DFT results

Crystal	Space group	Case	Method	CBM depth below vacuum [eV]
Cs₂PdS₂	Cmc2₁	(1 0 0) facet, slab thickness = 7.4 Å	HSE12+SOC	1.18
BaSI	C2/m	(0 1 0) facet, slab thickness = 12.7 Å	HSEsol+SOC	2.57
BaMo₃Te₃	P6₃/m	(0001) facet, slab thickness = 4.6 Å	r2SCAN	3.67
strontium metasilicate	Pna2₁	(0 1 0) facet, slab thickness = 22.5 Å	optB86b-vdW	1.94
CsCaMnCl₆	C2	(1 0 0) facet, slab thickness = 13.8 Å	r2SCAN	6.20
InAlS₂	C2/m	(1 1 0) facet, slab thickness = 10.1 Å	r2SCAN	4.33
InSiTe₃	P3̄1m	two-dimensional crystal, 1 ML	r²SCAN+D3(BJ)	4.35
CaAlAsO	P6₃mc	(112̄0) facet, slab thickness = 7.8 Å	r2SCAN	2.21